Calculations on Pb2RhF7 (P21/c) with r²SCAN shifted to the HSE06 gap yield a photon energy hν at the 1 per micron onset of direct absorption of 4.09 eV, a calculated absorption onset relative to the band gap of 0.18 eV, a photon energy hν at the 10 per micron onset of direct absorption of 5.80 eV, a direct absorption coefficient at 589 nm of 0.00 per μm and an ideal solar cell efficiency for a 0.5 μm thick absorber with direct absorption only of 0.0 %.
Calculations on CuPuH2Cl8 (P-1) with r²SCAN+rVV10 shifted to the HSE06 gap yield a photon energy hν at the 1 per micron onset of direct absorption of 2.87 eV, a calculated absorption onset relative to the band gap of 0.14 eV, a photon energy hν at the 10 per micron onset of direct absorption of 3.47 eV, a direct absorption coefficient at 589 nm of 0.00 per μm and an ideal solar cell efficiency for a 0.5 μm thick absorber with direct absorption only of 6.0 %.
With r²SCAN+rVV10 shifted to the HSE06 gap, we obtain for C10H8O8Zn (C2/c) a photon energy hν at the 1 per micron onset of direct absorption of 2.89 eV, a calculated absorption onset relative to the band gap of 0.02 eV, a photon energy hν at the 10 per micron onset of direct absorption of 2.92 eV, a direct absorption coefficient at 589 nm of 0.00 per μm and an ideal solar cell efficiency for a 0.5 μm thick absorber with direct absorption only of 5.8 %.
Calculations on Na3Pa3UN8 (R-3m) with r²SCAN shifted to the HSE06 gap + spin-orbit coupling yield a photon energy hν at the 1 per micron onset of direct absorption of 3.13 eV, a calculated absorption onset relative to the band gap of 0.37 eV, a photon energy hν at the 10 per micron onset of direct absorption of 3.76 eV, a direct absorption coefficient at 589 nm of 0.00 per μm and an ideal solar cell efficiency for a 0.5 μm thick absorber with direct absorption only of 3.8 %.
Calculations on Sm2(Se2O5)2(SeO3) (P21/c) with r²SCAN+rVV10 shifted to the HSE06 gap (remark: 4f levels left out) yield a photon energy hν at the 1 per micron onset of direct absorption of 5.18 eV, a calculated absorption onset relative to the band gap of 0.06 eV, a photon energy hν at the 10 per micron onset of direct absorption of 5.46 eV, a direct absorption coefficient at 589 nm of 0.00 per μm and an ideal solar cell efficiency for a 0.5 μm thick absorber with direct absorption only of 0.0 %.
With r²SCAN+rVV10 shifted to the HSE06 gap, we obtain for RaSr3Cl8 (I4/mmm) a photon energy hν at the 1 per micron onset of direct absorption of 6.79 eV, a calculated absorption onset relative to the band gap of 0.29 eV, a photon energy hν at the 10 per micron onset of direct absorption of 7.39 eV, a direct absorption coefficient at 589 nm of 0.00 per μm and an ideal solar cell efficiency for a 0.5 μm thick absorber with direct absorption only of 0.0 %.
Calculations on C16H13N3O4S2 (P-1) with r²SCAN+rVV10 shifted to the HSE06 gap yield a photon energy hν at the 1 per micron onset of direct absorption of 3.70 eV, a calculated absorption onset relative to the band gap of 0.02 eV, a photon energy hν at the 10 per micron onset of direct absorption of 3.96 eV, a direct absorption coefficient at 589 nm of 0.00 per μm and an ideal solar cell efficiency for a 0.5 μm thick absorber with direct absorption only of 0.5 %.
With r²SCAN+rVV10 shifted to the HSE06 gap, we obtain for (PCl4)(ICl2) (P-421m) a photon energy hν at the 1 per micron onset of direct absorption of 3.36 eV, a calculated absorption onset relative to the band gap of 0.09 eV, a photon energy hν at the 10 per micron onset of direct absorption of 3.45 eV, a direct absorption coefficient at 589 nm of 0.00 per μm and an ideal solar cell efficiency for a 0.5 μm thick absorber with direct absorption only of 1.7 %.
Calculations on C7H7BO3 (Cc) with r²SCAN+rVV10 shifted to the HSE06 gap yield a photon energy hν at the 1 per micron onset of direct absorption of 3.74 eV, a calculated absorption onset relative to the band gap of 0.03 eV, a photon energy hν at the 10 per micron onset of direct absorption of 3.84 eV, a direct absorption coefficient at 589 nm of 0.00 per μm and an ideal solar cell efficiency for a 0.5 μm thick absorber with direct absorption only of 0.4 %.
Calculations on Na2InVF6 (P1) with r²SCAN+U shifted to the HSE06 gap yield a photon energy hν at the 1 per micron onset of direct absorption of 3.34 eV, a calculated absorption onset relative to the band gap of 0.06 eV, a photon energy hν at the 10 per micron onset of direct absorption of 5.49 eV, a direct absorption coefficient at 589 nm of 0.00 per μm and an ideal solar cell efficiency for a 0.5 μm thick absorber with direct absorption only of 1.0 %.
Calculations on Na3CrH6 (R-3) with r²SCAN shifted to the HSE06 gap yield a photon energy hν at the 1 per micron onset of direct absorption of 5.35 eV, a calculated absorption onset relative to the band gap of 0.65 eV, a photon energy hν at the 10 per micron onset of direct absorption of 5.96 eV, a direct absorption coefficient at 589 nm of 0.00 per μm and an ideal solar cell efficiency for a 0.5 μm thick absorber with direct absorption only of 0.0 %.
With r²SCAN shifted to the HSE06 gap, we obtain for BaLu6Ge7O24 (P21/m) a photon energy hν at the 1 per micron onset of direct absorption of 5.64 eV, a calculated absorption onset relative to the band gap of 0.10 eV, a photon energy hν at the 10 per micron onset of direct absorption of 6.75 eV, a direct absorption coefficient at 589 nm of 0.00 per μm and an ideal solar cell efficiency for a 0.5 μm thick absorber with direct absorption only of 0.0 %.
Calculations on CaMgSi2O6 (C2/c) with r²SCAN shifted to the HSE06 gap yield a photon energy hν at the 1 per micron onset of direct absorption of 6.98 eV, a calculated absorption onset relative to the band gap of 0.48 eV, a photon energy hν at the 10 per micron onset of direct absorption of 8.16 eV, a direct absorption coefficient at 589 nm of 0.00 per μm and an ideal solar cell efficiency for a 0.5 μm thick absorber with direct absorption only of 0.0 %.
Calculations on C19H12BrN (P-1) with r²SCAN+rVV10 shifted to the HSE06 gap yield a photon energy hν at the 1 per micron onset of direct absorption of 3.39 eV, a calculated absorption onset relative to the band gap of 0.03 eV, a photon energy hν at the 10 per micron onset of direct absorption of 3.41 eV, a direct absorption coefficient at 589 nm of 0.00 per μm and an ideal solar cell efficiency for a 0.5 μm thick absorber with direct absorption only of 1.7 %.
With r²SCAN+rVV10 shifted to the HSE06 gap, we obtain for MgB3O3(OH)5·5H2O (P-1) a photon energy hν at the 1 per micron onset of direct absorption of 7.90 eV, a calculated absorption onset relative to the band gap of 0.79 eV, a photon energy hν at the 10 per micron onset of direct absorption of 8.71 eV, a direct absorption coefficient at 589 nm of 0.00 per μm and an ideal solar cell efficiency for a 0.5 μm thick absorber with direct absorption only of 0.0 %.
With r²SCAN shifted to the HSE06 gap, we obtain for Na6GaF12 (R-3) a photon energy hν at the 1 per micron onset of direct absorption of 3.68 eV, a calculated absorption onset relative to the band gap of 0.54 eV, a photon energy hν at the 10 per micron onset of direct absorption of 4.17 eV, a direct absorption coefficient at 589 nm of 0.00 per μm and an ideal solar cell efficiency for a 0.5 μm thick absorber with direct absorption only of 1.0 %.
With r²SCAN+rVV10 shifted to the HSE06 gap, we obtain for Ba3InCmS6 (R-3c) a photon energy hν at the 1 per micron onset of direct absorption of 3.52 eV, a calculated absorption onset relative to the band gap of 0.14 eV, a photon energy hν at the 10 per micron onset of direct absorption of 3.78 eV, a direct absorption coefficient at 589 nm of 0.00 per μm and an ideal solar cell efficiency for a 0.5 μm thick absorber with direct absorption only of 1.2 %.
Calculations on BSeF (C2/m) with r²SCAN+rVV10 shifted to the HSE06 gap yield a photon energy hν at the 1 per micron onset of direct absorption of 3.69 eV, a calculated absorption onset relative to the band gap of 0.85 eV, a photon energy hν at the 10 per micron onset of direct absorption of 4.84 eV, a direct absorption coefficient at 589 nm of 0.00 per μm and an ideal solar cell efficiency for a 0.5 μm thick absorber with direct absorption only of 1.5 %.
With r²SCAN+rVV10 shifted to the HSE06 gap, we obtain for K4BrCl3 (Cmmm) a photon energy hν at the 1 per micron onset of direct absorption of 6.19 eV, a calculated absorption onset relative to the band gap of 0.10 eV, a photon energy hν at the 10 per micron onset of direct absorption of 7.03 eV, a direct absorption coefficient at 589 nm of 0.00 per μm and an ideal solar cell efficiency for a 0.5 μm thick absorber with direct absorption only of 0.0 %.
With r²SCAN shifted to the HSE06 gap, we obtain for Na5CuO2Se (P4/mmm) a photon energy hν at the 1 per micron onset of direct absorption of 3.41 eV, a calculated absorption onset relative to the band gap of 0.50 eV, a photon energy hν at the 10 per micron onset of direct absorption of 4.51 eV, a direct absorption coefficient at 589 nm of 0.00 per μm and an ideal solar cell efficiency for a 0.5 μm thick absorber with direct absorption only of 1.6 %.
With r²SCAN shifted to the HSE06 gap, we obtain for Eu(SCN)2 (C2/c) a photon energy hν at the 1 per micron onset of direct absorption of 2.95 eV, a calculated absorption onset relative to the band gap of 0.04 eV, a photon energy hν at the 10 per micron onset of direct absorption of 3.03 eV, a direct absorption coefficient at 589 nm of 0.00 per μm and an ideal solar cell efficiency for a 0.5 μm thick absorber with direct absorption only of 5.2 %.
With r²SCAN shifted to the HSE06 gap, we obtain for NaGeNbO5 (C2/c) a photon energy hν at the 1 per micron onset of direct absorption of 4.80 eV, a calculated absorption onset relative to the band gap of 0.32 eV, a photon energy hν at the 10 per micron onset of direct absorption of 5.13 eV, a direct absorption coefficient at 589 nm of 0.00 per μm and an ideal solar cell efficiency for a 0.5 μm thick absorber with direct absorption only of 0.0 %.
With r²SCAN+U+rVV10 shifted to the HSE06 gap, we obtain for Rb3NaMnCl6 (R-3m) a photon energy hν at the 1 per micron onset of direct absorption of 5.53 eV, a calculated absorption onset relative to the band gap of 0.65 eV, a photon energy hν at the 10 per micron onset of direct absorption of 6.63 eV, a direct absorption coefficient at 589 nm of 0.00 per μm and an ideal solar cell efficiency for a 0.5 μm thick absorber with direct absorption only of 0.0 %.
With r²SCAN+U shifted to the HSE06 gap, we obtain for Zn2CrV3O8 (R-3) a photon energy hν at the 1 per micron onset of direct absorption of 2.93 eV, a calculated absorption onset relative to the band gap of 0.20 eV, a photon energy hν at the 10 per micron onset of direct absorption of 2.95 eV, a direct absorption coefficient at 589 nm of 0.00 per μm and an ideal solar cell efficiency for a 0.5 μm thick absorber with direct absorption only of 5.1 %.